[PBEsol on HSE06 geometries] monoclinic ZrO2 (P21/c), Sr on Zr's site next to a vacancy of O, charge -1, spin 1/2, on the O site with 3 Zr at a mean 2.09 Å, about C1 symmetry, nucleus: Zr with 6 O at 2.07 to 2.18 Å, with the most spin: local spin population from Voronoi analysis = 0.275 electrons
[rev-vdW-DF2] CF2C(O)CC(CF2)O* → CF2C(O)CC(CF)O* + F*, Al/Cu-terminated η2-CuAl(001), axes b < c < a (remark: not checked against measurements): reaction energy E_rxn, non-interacting separate adsorbates = -1.55 eV
[HSE] monoclinic HfO2 (P2_1/c), (Mg_Hf–H_i) defect complex, μ_tot(q = -2) = 1 μB, μ_tot(q = -3) = 0 μB, q = -2 in a metastable atomic configuration (remark: one charge is never the lowest (negative U); the pair isn't bound at some charges; one vibration describes it poorly; from an extrapolated curve; such barriers missed their lab check, and real ones can be far lower): nonradiative electron capture barrier in the Marcus approximation, charge state -2 before capture = 0.00 eV
[a mean-field microkinetic model on RPBE//rev-vdW-DF2 (worse than guessing on published processes)] thermal ALD of IrSi on Si-terminated IrSi(011) (axes b < a < c) from Ir(CH2CHCH2)3, then SiH2Cl2, doses: 10 Pa for 2 s then 100 Pa for 10 s, with 5 s purges (remark: this model missed its lab check; growth from the precursor alone may be false; the model has no sink for the precursor's carbon, so any that stays limits growth; no growth of IrSi; that may be false, as this functional puts deposition too far uphill): net Ir growth per cycle at 400 °C = 0.00 atoms/nm², net Si growth per cycle at 400 °C = 0.00 atoms/nm²
[r²SCAN+rVV10 on r²SCAN geometries] H-terminated Si(111) (one H per surface Si) after addition of 1.7 HF per nm², recoil ejection of Si from the surface, kick along the outward normal to the Si atom and not to its ligands, which has 1 Si-Si, 2 Si-F and 1 Si-H bonds to the surface or its ligands and lies 0.65 Å below the highest atom, 1.15 nm² cell at 0 K (remark: the same calculation in r2SCAN missed its lab check on differences between elements' cohesive energies): ΔE for removal of neutral Si to infinity (all atoms frozen) = 15.43 eV
[optB86b-vdW on r²SCAN geometries] Ru-Al compound Ru2Al3 (I4/mmm), K_Ru defect, rich limits from the elemental reference phases or the onset of spontaneous vacancy formation, neglecting secondary compound phases (remark: not checked against measurements; may not be converged with the cell's size): solution energy of K under Ru-rich conditions, relative to bulk K = 6.25 eV, solution energy of K under Al-rich conditions, relative to bulk K = 4.58 eV
[rev-vdW-DF2] bare rutile SnO2(110), ordered monolayer of the alcohol C18H38O (R-OH → RO* + H*, R = octadecyl, H* on a surface anion), 3.11 molecules per nm², 2 per cell (remark: sensitive to the slab's thickness): number of gauche defects in the tails = 0 per cell, mean number of adsorbate–substrate bonds = 1 per molecule, average O–Sn bond length (molecule–surface) = 2.06 Å
[r²SCAN+rVV10] •Si≡O3 defect near the interface of SiO2 on Si-strained Si0.75Ge0.25(110), 4.3 Å into the amorphous SiO2 from interface 2, total charge 0, reaction: Si-H + H′2 → Si-H′ + HH′ (remark: one path at one site in one model; the same calculation in HSE06 missed its lab check): initial-state energy relative to the isolated neutral passivated site and gas-phase H2 = 0.02 eV, transition-state energy ETS referenced to the isolated neutral passivated dangling bond and H2(g) = 2.51 eV, energy of the reaction end point, taking the isolated charge-neutral passivated site plus H2(g) as zero = 0.11 eV
[LC-ωPBE-D3(BJ)/SMD//B3LYP-D4] aqueous Si-N bond scission in Si(NH2)2F-NHSiH3 (a cluster representing silicon nitride) by H3PO4 in the presence of H3O⁺, extra explicit H2O: 3, etchant: 1 mol/L, preassociated, mechanism: associative (remark: this method missed its lab check; in ωB97M-V/SMD it lies below a neighboring minimum, so is no barrier from that side): relative Gibbs energy of TS1 (Si-O formation, 25 °C, separated reactants taken as zero) = -8.2 kJ/mol
[r²SCAN] wurtzite GaN (P63mc), Be on Ga's site next to O on N's site, charge 0 (remark: such values missed their lab check): initial-state N 1s BE shift vs. the perfect crystal (avg. of 3 atoms, 2.3 Å from defect center) = -0.37 eV, initial-state ΔEB(N 1s), defective minus perfect crystal, for a single atom 4.1 Å from the defect centre (lower signed value of 2 site types there) = -0.15 eV, N 1s BE(defective) − BE(pristine), initial state only, 3-atom mean for the higher-valued of 2 kinds of site at 4.1 Å from the defect centre = 0.09 eV
[r²SCAN+rVV10] hydroxylated α-Al2O3(1-102) surface with 4.1 terminal and 4.1 bridging OH groups per nm², band of the Al-O stretch of OH bonded to Al (one mode per cell) at the reacting site before the step O-H* + SiMe3(NMe2) → O-SiMe3* + HNMe2, cell area 1.2 nm² (remark: not checked against measurements): surface-normal component of the infrared intensity per cell = 32 km/mol
[r²SCAN] Rh at the Σ3 (112)[1-10] symmetric tilt grain boundary of bcc Mo, solute coverage of one atom per 0.73 nm² (remark: only its sign was checked against measurements): Rice-Wang change in work of separation per solute atom, solute at its most stable site on either fracture surface (negative if embrittling) = -0.54 eV, ΔW_sep per unit area with the solute on its preferred fracture surface, at the most stable site = -0.12 J m⁻²
[ωB97M-V/SMD//B3LYP-D4] third transition state in the aqueous oxidation of the Ge-Si bond of GeH(OH)2-SiH3 (a cluster model of SiGe) by H2O2 with HF, 3 further explicit waters, etchant at 1 mol/L, its parts already together, multistep oxidation; at this point: 2 H transfers: net atomic charge of the germanium centre from intrinsic atomic orbitals = 0.49 e, leaving Si atom charge (IAO) = 1.06 e
[ωB97M-V//ωB97X-D3(BJ)] gas-phase dissociative ionization e⁻ + Co(CO)2(NO)(PMe3) → Co(CO)2(PMe3) + NO⁺ + 2 e⁻ (remark: not checked against measurements; far from the other functionals; spin-contaminated): thermochemical threshold Eth(0 K) = 11.16 eV
[r²SCAN] amorphous InZnO_x (In/Zn = 2/1), Zn atom (neighbours O at 1.97, 1.99, 2.05, 2.09 and 2.43 Å; nearest metal In at 2.91 Å; 3.1 Å from the defect) at an O vacancy (charge +2; the missing O was bonded to 2 In and 1 Zn; nearest metals Zn at 1.5 Å, In at 2.1 Å, Zn at 2.7 Å, In at 2.9 Å and Zn at 3.1 Å) (remark: not checked against measurements; a learned potential made the glass; without the cell's charged background, about 0.2 eV higher per unit of positive charge; with the core hole its sign may differ): initial-state Zn 1s core-level shift (CLS) from the mean Zn binding energy in the defect-free film = -0.27 eV, initial-state Zn 1s core-level shift (CLS) from the same atom's binding energy in the pristine structure = -0.43 eV
[LAK on r²SCAN geometries] amorphous GaZnO_x (Ga/Zn = 5/1), Ga atom (neighbours O at 1.85, 1.89, 1.91 and 1.93 Å; nearest metal Ga at 3.05 Å; 3.97 Å from the defect) at an O vacancy (charge +2; the missing O was bonded to 3 Ga; nearest metals Ga at 1.9 Å, Ga at 2.8 Å, Ga at 2.9 Å, Ga at 3.1 Å and Ga at 3.6 Å) (remark: such values missed their lab check; a learned potential made the glass; includes a lasting rearrangement of the glass): quadrupole interaction constant C_Q of the ⁷¹Ga nucleus = -10.1 MHz, asymmetry parameter η of the electric field gradient tensor = 0.79
[binary-encounter-Bethe (BEB) theory on G0W0 levels//ωB97X-D3(BJ)] gaseous MgI(NH2), name: amidoiodomagnesium (remark: not checked against measurements): total ionisation cross section σ_ion for 10 eV electrons = 0.188 Å², total ionisation cross section σ_ion for 12 eV electrons = 1.54 Å², total ionisation cross section σ_ion for 15 eV electrons = 3.69 Å², total ionisation cross section σ_ion for 20 eV electrons = 6.51 Å², total ionisation cross section σ_ion for 30 eV electrons = 9.70 Å², total ionisation cross section σ_ion for 50 eV electrons = 11.4 Å²
[r²SCAN+rVV10] Mn_4/TaC(100) (clean surface), lowest-energy 2D structure, lying flat: shortest Mn-Mn bond length in the cluster = 2.74 Å, shortest distance to a surface C atom = 2.04 Å, cluster net charge from Bader analysis = 1.09 e, net Hirshfeld spin moment of the cluster = 0.0 μB, adhesion energy from a single-point free-cluster reference at the supported geometry (positive if bound) = 8.94 eV
[RPBE] Fe-segregated Cu(111)/Ru(0001) coincidence interface, solute coverage 1 atom per 0.72 nm², 13:12 coincidence cell, 16.1° rotation, Ru strained -2.7% and -2.7% (remark: the same calculation in r2SCAN missed its lab check; an idealized interface, with no sites tried inside the Ru; the conductor would break within itself first): Rice-Wang strengthening energy per solute atom (positive = strengthening, negative = embrittling), solute remaining on the Ru surface = 0.45 eV
[r²SCAN-D4//rev-vdW-DF2] solid Cr(py)(CO)3, molecular crystal, space group P21/c, 4 formula units per primitive cell (remark: the same calculation in rev-vdW-DF2 missed its lab check on differences between like compounds; melting and decomposition are ignored; this method overstates metal-organics' vapor pressures, on average over tenfold): decimal logarithm of the saturated vapour pressure in Pa at 25 °C = -0.5, decimal logarithm of the saturated vapour pressure in Pa at 75 °C = 1.8, decimal logarithm of the saturated vapour pressure in Pa at 125 °C = 3.6, temperature for a sublimation pressure of 1 Torr = 356 K
[optB86b-vdW on r²SCAN geometries] zirconium carbide (ZrC) (Fm-3m), K diffusing by the vacancy mechanism, on the Zr sublattice, in a pair with one Zr vacancy (remark: not checked against measurements): vacancy–solute binding energy, positive for attraction = 4.10 eV
[DD-r²SCAN] β-Ga2O3, (C_O–V_O) defect complex, on O bonded to 3 Ga at 1.91 Å on average and O bonded to 4 Ga at 2.01 Å on average, magnetization 0 μB per cell at charge 0 and 1 μB per cell at charge -1 (remark: one charge is never the lowest (negative U); one vibration describes it poorly; such values missed their lab check): electron–phonon coupling strength (Huang–Rhys factor) in charge state 0, from the geometry of charge state -1 = 91, effective phonon energy ħΩ in charge state 0, along the 0/-1 configuration coordinate = 17 meV, effective phonon energy ħΩ in charge state -1, along the 0/-1 configuration coordinate = 24 meV
[harmonic transition-state theory on r²SCAN+rVV10//rev-vdW-DF2] reaction RhCp(CO)2* → RhCp(CO)* + CO* on Rh(100) (remark: the same calculation in rev-vdW-DF2 missed its lab check on barriers): log10 of the probability of reaction per surface impingement from the gas at 300 °C = 0.0
[binary-encounter-Bethe (BEB) theory on G0W0 levels//ωB97X-D3(BJ)] gaseous C2H5F, name: fluoroethane (remark: not checked against measurements): Maxwellian-averaged ionization rate coefficient at an electron temperature of 2 eV = 4.2e-17 m³/s, Maxwellian-averaged ionization rate coefficient at an electron temperature of 3 eV = 5.6e-16 m³/s, Maxwellian-averaged ionization rate coefficient at an electron temperature of 5 eV = 5.2e-15 m³/s, Maxwellian-averaged ionization rate coefficient at an electron temperature of 10 eV = 3.5e-14 m³/s